First-principles data

## Ta2W2Se7Te (space group P1), Cl substituting for Se (site 6 of 7), 1 in 14
PBE+D3(BJ) results
remark: doubtful
electronic density of states near the Fermi level (within about 0.4 eV): 0.405 states/eV per atom

## Hf4Ti4Si5 (space group Cmmm), As dopant on a Si site (site 2 of 4), site fraction 1/10
PBE results
electronic density of states near the Fermi level (within about 0.4 eV): 0.830 states/eV per atom

## VWN2 (space group P-6m2)
PBEsol results
electronic density of states near the Fermi level (within about 0.4 eV): 0.436 states/eV per atom

## antifluorite Rh2As
r2SCAN results
electronic density of states near the Fermi level (within about 0.4 eV): 0.367 states/eV per atom